Simulation summary

YCuIn (No. 157) by PBEsol -> electronic DOS in a window of about ±0.4 eV centered on the Fermi energy 0.477 states/eV per atom
TaRh2Ni (No. 123), neutral rhodium-on-nickel antisite, 32-atom supercell by optPBE-vdW -> electronic DOS in a window of about ±0.4 eV centered on the Fermi energy 0.664 states/eV per atom
rock-salt HfC (No. 225), substitutional palladium impurity at the hafnium site, dopant: Pd, 12.5% by TM -> electronic DOS in a window of about ±0.4 eV centered on the Fermi energy 0.150 states/eV per atom
Ca2MgCu4 (No. 140), substitutional cadmium impurity at the magnesium site, 1 of 4 replaced by r2SCAN -> electronic DOS in a window of about ±0.4 eV centered on the Fermi energy 0.443 states/eV per atom
HfTaV2Ge2 (No. 99), substitutional zirconium impurity at the hafnium site, 1 of 4 replaced by r2SCAN -> electronic DOS in a window of about ±0.4 eV centered on the Fermi energy 0.433 states/eV per atom
Ca2Zn3Ga4Sn (P-4m2), neutral Sn-on-Ca antisite, 30-atom cell by HSE06 -> electronic DOS in a window of about ±0.4 eV centered on the Fermi energy 0.203 states/eV per atom
VPd3 (Pm-3m), Lu substituting for V, 1 in 8 by r2SCAN -> electronic DOS in a window of about ±0.4 eV centered on the Fermi energy 0.799 states/eV per atom, electron spin polarization in an energy window around EF 54.60 %, net spin magnetic moment per cell 10.4 Bohr magnetons, maximum atom-resolved spin moment 1.813 Bohr magnetons
Ca2Pd4CuAs3 (No. 115), neutral calcium-on-palladium antisite (site 2 of 3), 30-atom supercell by PBEsol -> electronic DOS in a window of about ±0.4 eV centered on the Fermi energy 0.406 states/eV per atom